Computed values

Compound & Symmetry & Case & Method & Result \\
\hline
Sc$_{3}$TiNi$_{2}$Pd$_{2}$ & No. 22 & - & DFT (PBEsol) & density of states within about 0.4 eV of the Fermi energy 0.902 states/eV per atom; energy relative to the composition-weighted average of Sc$_{3}$TiPd$_{4}$ and Sc$_{3}$TiNi$_{4}$ in their I4/mmm forms 21.44 meV per atom \\
Hf$_{3}$Co$_{2}$Cu$_{3}$ & No. 157 & Rh incorporated on the Co sublattice ($\mathrm{Rh_{Co}}$), 1-in-6 replacement & r2SCAN+rVV10 & density of states within about 0.4 eV of the Fermi energy 0.697 states/eV per atom \\
Fe$_{2}$Pd$_{4}$SeS$_{3}$ & No. 8 & - & hybrid DFT (HSE06) & density of states within about 0.4 eV of the Fermi energy 0.252 states/eV per atom \\
YPt$_{2}$Pd & No. 123 & Al incorporated on the Pt sublattice ($\mathrm{Al_{Pt}}$), 1-in-16 replacement & SOGGA & density of states within about 0.4 eV of the Fermi energy 0.503 states/eV per atom \\
Y2Sc4Ge3O2 & I4/mmm & - & DFT (LDA) & density of states within about 0.4 eV of the Fermi energy 0.524 states/eV per atom \\
Y8CTe3S3 & R-3m & P substituting for S, 1 in 6 & r2SCAN+SOC & density of states within about 0.4 eV of the Fermi energy 0.447 states/eV per atom \\
TiCu$_{2}$Ge & No. 123 & neutral Cu monovacancy ($\mathrm{V_{Cu}}$), 32 atoms/cell & DFT (PBEsol) & density of states within about 0.4 eV of the Fermi energy 0.605 states/eV per atom \\
CoNi$_{2}$Ga & No. 123 & - & SCAN & density of states within about 0.4 eV of the Fermi energy 0.549 states/eV per atom; spin polarization near the Fermi level -43.97 %; largest atomic spin magnetic moment 1.721 Bohr magnetons \\
Nb$_{2}$W$_{2}$CN$_{3}$ & No. 156 & - & hybrid DFT (HSE06) & density of states within about 0.4 eV of the Fermi energy 0.218 states/eV per atom \\
SrAuZn2Ge & Fmm2 & - & PBEsol+SOC & density of states within about 0.4 eV of the Fermi energy 0.322 states/eV per atom \\
Mg$_{5}$Zn$_{4}$Al$_{4}$ & No. 2 & neutral Zn on the Mg site ($\mathrm{Zn_{Mg}}$) (4-fold site), 26 atoms/cell & DFT (LDA) & density of states within about 0.4 eV of the Fermi energy 0.392 states/eV per atom \\
TiTa$_{2}$W$_{8}$ & No. 12 & - & DFT (LDA) & density of states within about 0.4 eV of the Fermi energy 0.538 states/eV per atom \\